DFT results

## LaSb₂B₂N [I4/mmm]
PET-OMAD-S (machine-learned potential) results
remark: without LO-TO splitting
highest zone-center phonon: 1493 cm-1

## CsBiSTe [R3m]
r2SCAN results
volume: 35.8 Å³/atom

## InGaBP₃ [P3m1], -3% uniaxial strain along [0001], other dimensions held
r²SCAN+D3(BJ) results
energy relative to the unstrained cell: 13.14 meV/atom
uniaxial stress, positive in tension: -7.431 GPa

## Ba₂IrO₃ [Immm]
r2SCAN results
lattice constant a: 3.885 Å
lattice constant b: 4.021 Å
lattice constant c: 13.41 Å
density: 8.164 g/cm³
mean distance to the nearest neighbour: 2.228 Å

## La₃LuO₆ [P3m1]
DD-RSH-CAM results
calculated band gap: 6.63 eV

## NaGaSe₂ [P3̄m1]
PBEsol results
hole mass (harmonic mean over directions): 0.434 m_e
shear modulus (Hill average): 23.55 GPa
Young's modulus (Hill average): 60.65 GPa
elastic constant C11: 96.69 GPa
elastic constant C12: 40.14 GPa

## Ag2ScInBr6 [R3]
optPBE-vdW results
remark: without LO-TO splitting
highest zone-center phonon: 208 cm-1

## LiNi [R-3m]
HSE06 results
remark: doubtful
density of states within about 0.2 eV of the Fermi level: 0.297 states/eV per atom

## Ta5Fe [P4/mmm], -2.4% biaxial strain in the (100) plane
HSEsol results
density of states within about 0.2 eV of the Fermi level: 0.756 states/eV per atom
spin polarisation near the Fermi level: 7.79 %
largest spin moment on one atom: 2.300 μB
energy relative to the unstrained cell: 18.72 meV/atom
mean in-plane stress, positive in tension: -7.516 GPa

## 3R-TaSe₂ [R3m], +1.5% shear strain between [1-100] and [11-20]
rev-vdW-DF2 results
lowest optical phonon at the zone centre (negative if imaginary): 134.1 cm⁻¹

## CaO₂ [Immm], -2.25% biaxial strain in the (100) plane
SCAN results
energy relative to the unstrained cell: 8.609 meV/atom
mean in-plane stress, positive in tension: -4.531 GPa

## Sr2Ca4Te5Se [C2/m]
PBEsol results
formation energy: -1.73 eV/atom

## NaRbBi₂Se₄ [C2], on the lattice of NaRbBi2S4
r²SCAN+D3(BJ)-ATM results
remark: doubtful
mean electronic relative permittivity: 8.083
long-wavelength refractive index (mean over directions): 2.843

## Ta₅Ru [Cmmm]
PBEsol results
resistivity at 300 K: 12.2 μΩ cm

## CsRb₄Cl₅ [Immm]
HSE06 results
calculated band gap: 6.09 eV

## Cu₂SnS₃ [Cc], +1% uniaxial strain along [001], other dimensions held
HSE06 results
calculated smallest direct gap: 0.528 eV